DFT results

monoclinic Ag3 Li1 O6 Si2 (space group #12); r²SCAN+rVV10; density: 6.46 g/cm³; energy above competing phases: 18 meV/atom; cohesive energy: 5.04 eV/atom
rhombohedral Ni5 O12 Pd3 (space group #146), gap: HSE06, wavelength: 328, period: 90, width: 27, height: 135; Meep, on r²SCAN+U with the gap of HSE06; wire-grid extinction ratio at 328 nm: 31.5 dB; wire-grid transmittance at 328 nm: 64 %
monoclinic B2 Ni1 W1 (space group #12); r2SCAN; magnetic moment: 0.00 μB per atom
CuAu-type AgInS₂, bands: hse06, direction: fastest, kelvin: 300, field: 100, length: 50; ensemble Monte Carlo (on r²SCAN's valleys corrected by HSE06); mean velocity of electrons over their first 50 nm at 100 kV/cm: 3.06 10⁷ cm/s; electron mobility along the field by Monte Carlo: 920 cm²/(V s)
monoclinic Dy2 O12 Pb3 Sr1 Ta2 (space group #4); r2SCAN; volume: 14.5 Å³ per atom
rhombohedral B2 O6 Rh1 Y1 (space group #155); r2SCAN; density: 4.94 g/cm³; energy above competing phases: 33 meV/atom; cohesive energy: 6.43 eV/atom
monoclinic As3 Cs2 Na1 O9 (space group #14); r2SCAN; magnetic moment: 0.00 μB per atom
hexagonal Hg1 Mo3 Se6 (space group #187); r²SCAN+rVV10; density: 7.48 g/cm³; energy above competing phases: 7 meV/atom; cohesive energy: 4.17 eV/atom
orthorhombic C2 N1 Nb1 Zr2 (space group #71); PBEsol; density: 7.32 g/cm³; energy above competing phases: 60 meV/atom; states at Fermi level: 0.29 per eV per atom
tetragonal Fe1 Ni4 (space group #87); r2SCAN; density: 8.95 g/cm³; energy above competing phases: 44 meV/atom; cohesive energy: 4.72 eV/atom; states at Fermi level: 1.01 per eV per atom; vs experimental value: Fe0.2Ni0.8 (alloy, fcc, Fm-3m): density = 8.65 g/cm³ (298 K)
CsCuO (space group I4/mmm), temperature: 300; Boltzmann equation in PET-MAD, on a structure that the potential relaxed and DFT didn't; share of the lattice thermal conductivity that is tunnelling between modes at 300 K by the Boltzmann equation in a learned potential: 12.05 %; share of the heat-carrying phonons' scattering that is by four-phonon collisions at 300 K by the Boltzmann equation in a learned potential: 10.6 %; free path beyond which half of the heat is carried at 300 K by the Boltzmann equation in a learned potential: 14.1 nm; lattice thermal conductivity along a at 300 K by the Boltzmann equation in a learned potential: 1.09 W/(m K); lattice thermal conductivity along b at 300 K by the Boltzmann equation in a learned potential: 1.09 W/(m K); lattice thermal conductivity along c at 300 K by the Boltzmann equation in a learned potential: 1.41 W/(m K)
cubic Li8 Na4 P1 Sn3 (space group #221); r2SCAN; volume: 19.1 Å³ per atom
2H-WTe₂, temperature: 600, bands: hse06, doping: 19; Boltzmann transport at a constant relaxation time (r²SCAN's bands fitted to HSE06's, with spin-orbit coupling); Seebeck coefficient with 10¹⁹ electrons per cm³ at 600 K from the bands alone: -486 μV/K; conductivity mass with 10¹⁹ electrons per cm³ at 600 K: 0.51 mₑ; complexity factor with 10¹⁹ electrons per cm³ at 600 K: 8.8; peak power factor with electrons at 600 K for 10 fs: 67.1 μW/(cm K²); peak power factor with electrons at 600 K for 10 fs along the best axis: 88.2 μW/(cm K²); ratio of the best axis's peak power factor with electrons at 600 K to the worst axis's at that doping: 3.5
Sc3HfTe4 (space group P-3m1), (10-10) surface; r2SCAN; work function: 3.61 eV
orthorhombic Au1 Ca2 N1 (space group #63); r2SCAN; magnetic moment: 0.00 μB per atom
trigonal ordered Mg₀.₅Zn₀.₅O (space group #156); r2SCAN; volume: 11.8 Å³ per atom